First-principles data

Task: estimate the r2SCAN+rVV10 result for a surface O atom (bonded to 2 Si; 0.9 Å below the adsorbate-free surface's top heavy atom) beside reacted GeCl4 (split into Cl3Ge (on Si) and Cl (on Si)) on (2×1)-reconstructed Si(100) surface with one Si–OH and one Si–H per dimer, all Si–OH on the same side of the row (0.85 nm⁻² coverage) (remark: the surface is metastable, as it has a lower form; includes a rearrangement of the slab; other products may be lower).
Answer: O–Si bond length 1.65 Å

Task: estimate the r2SCAN+rVV10 result for a surface O atom (bonded to Si, and to Ru of the adsorbate; 0.2 Å below the adsorbate-free surface's top heavy atom) beside the adsorbed product of the step O-Ru(C5H5)* + H2O → O-Ru(OH)* + CpH (earlier: RuCp2 binds at O-H and loses Cp as CpH) on α-cristobalite SiO2(101) surface with 4.9 single silanol groups per nm² (0.61 nm⁻² coverage) (remark: another spin state is lower; the product may have lower forms).
Answer: O–Si bond length 1.60 Å and substrate–adsorbate bond distance d(O–Ru) 2.00 Å